DFT results

* InPuCl4 (indium plutonium chloride) in No. 15: r2SCAN+rVV10 electron DOS effective mass 5.0 m_e, conduction band effective density of states N_c at 300 K 2.8e+20 cm^-3, energy difference from the first conduction band to the next with the same spin 0.03 eV, energy of the opposite-spin conduction band minimum above the CBM 1.65 eV, hole DOS effective mass 29 m_e, effective density of states in the valence band at 300 K 3.9e+21 cm^-3
* Na2Cu2NpSe4 (sodium copper neptunium selenide) in No. 12: DFT-r2SCAN electron DOS effective mass 5.1 m_e, conduction band effective density of states N_c at 300 K 2.9e+20 cm^-3, energy difference from the first conduction band to the next with the same spin 0.00 eV, hole effective mass m_p* 0.99 m_e, hole DOS effective mass 2.3 m_e, effective density of states in the valence band at 300 K 8.9e+19 cm^-3
* In3O7P in No. 160: DFT-r2SCAN electron DOS effective mass 0.31 m_e, conduction band effective density of states N_c at 300 K 4.4e+18 cm^-3, energy difference between the first and second conduction bands 4.53 eV, hole effective mass m_p* 4.5 m_e, hole DOS effective mass 9.1 m_e, effective density of states in the valence band at 300 K 6.9e+20 cm^-3
* Na3Y3NpSe8 (sodium yttrium neptunium selenide) in No. 166: r2SCAN+rVV10 electron DOS effective mass 7.1 m_e, conduction band effective density of states N_c at 300 K 4.8e+20 cm^-3, energy difference from the first conduction band to the next with the same spin 0.02 eV, hole effective mass m_p* 7.4 m_e, hole DOS effective mass 5.9 m_e, effective density of states in the valence band at 300 K 3.6e+20 cm^-3
* CrVMoO6 in P42nm: r2SCAN+U electron DOS effective mass 1.6 m_e, conduction band effective density of states N_c at 300 K 5.1e+19 cm^-3, energy difference from the first conduction band to the next with the same spin 0.70 eV, energy of the opposite-spin conduction band minimum above the CBM 1.15 eV, hole effective mass m_p* 2.6 m_e, hole DOS effective mass 10 m_e
* Li6MnFe2O6 (lithium manganese iron oxide) in No. 12: r2SCAN+U electron DOS effective mass 6.5 m_e, conduction band effective density of states N_c at 300 K 4.2e+20 cm^-3, energy difference from the first conduction band to the next with the same spin 0.00 eV, energy of the opposite-spin conduction band minimum above the CBM 0.16 eV, hole effective mass m_p* 9.2 m_e, hole DOS effective mass 14 m_e
* RbAlP2Se7 in C2: r2SCAN+rVV10 electron DOS effective mass 1.1 m_e, conduction band effective density of states N_c at 300 K 2.7e+19 cm^-3, energy difference between the first and second conduction bands 0.47 eV, hole effective mass m_p* 1.2 m_e, hole DOS effective mass 2.4 m_e, effective density of states in the valence band at 300 K 9.4e+19 cm^-3
* Ag2CdSnBr6 in R3: r2SCAN+rVV10 electron DOS effective mass 2.5 m_e, conduction band effective density of states N_c at 300 K 1e+20 cm^-3, energy difference between the first and second conduction bands 0.85 eV, hole effective mass m_p* 1.1 m_e, hole DOS effective mass 2.7 m_e, effective density of states in the valence band at 300 K 1.1e+20 cm^-3
* C15H18O3 in No. 5: r2SCAN+rVV10 electron DOS effective mass 4.1 m_e, conduction band effective density of states N_c at 300 K 2.1e+20 cm^-3, energy difference between the first and second conduction bands 0.57 eV, hole effective mass m_p* 5.6 m_e, hole DOS effective mass 6.0 m_e, effective density of states in the valence band at 300 K 3.7e+20 cm^-3
* Ba4FeTa10O30 (barium iron tantalum oxide) in No. 44: r2SCAN+U electron DOS effective mass 1.7 m_e, conduction band effective density of states N_c at 300 K 5.7e+19 cm^-3, energy difference from the first conduction band to the next with the same spin 0.25 eV, energy of the opposite-spin conduction band minimum above the CBM 0.00 eV, hole DOS effective mass 11 m_e, effective density of states in the valence band at 300 K 9.5e+20 cm^-3
* CoPaO4 in P4/nbm: r2SCAN+U electron DOS effective mass 13 m_e, conduction band effective density of states N_c at 300 K 1.2e+21 cm^-3, energy difference from the first conduction band to the next with the same spin 0.61 eV, hole effective mass m_p* 3.2 m_e, hole DOS effective mass 3.0 m_e, effective density of states in the valence band at 300 K 1.3e+20 cm^-3
* C17H17N3O2S in No. 4: r2SCAN+rVV10 electron DOS effective mass 17 m_e, conduction band effective density of states N_c at 300 K 1.7e+21 cm^-3, energy difference between the first and second conduction bands 0.00 eV, hole effective mass m_p* 19 m_e, hole DOS effective mass 15 m_e, effective density of states in the valence band at 300 K 1.4e+21 cm^-3
* Ba2PdBr6 (barium palladium bromide) in No. 14: r2SCAN+rVV10 electron DOS effective mass 14 m_e, conduction band effective density of states N_c at 300 K 1.3e+21 cm^-3, energy difference between the first and second conduction bands 0.00 eV, hole effective mass m_p* 6.4 m_e, hole DOS effective mass 4.9 m_e, effective density of states in the valence band at 300 K 2.7e+20 cm^-3
* MgMnC2O6 in No. 148: r2SCAN+U electron DOS effective mass 2.4 m_e, conduction band effective density of states N_c at 300 K 9.4e+19 cm^-3, energy difference from the first conduction band to the next with the same spin 0.22 eV, hole effective mass m_p* 8.5 m_e, hole DOS effective mass 14 m_e, effective density of states in the valence band at 300 K 1.2e+21 cm^-3
* AcCa2SbO6 in No. 7: DFT-r2SCAN electron DOS effective mass 0.45 m_e, conduction band effective density of states N_c at 300 K 7.7e+18 cm^-3, energy difference between the first and second conduction bands 0.48 eV, hole effective mass m_p* 5.1 m_e, hole DOS effective mass 8.8 m_e, effective density of states in the valence band at 300 K 6.6e+20 cm^-3
* PuB3H12 in No. 226: DFT-r2SCAN electron DOS effective mass 19 m_e, conduction band effective density of states N_c at 300 K 2e+21 cm^-3, energy difference from the first conduction band to the next with the same spin 0.00 eV, hole effective mass m_p* 6.6 m_e, hole DOS effective mass 11 m_e, effective density of states in the valence band at 300 K 9.4e+20 cm^-3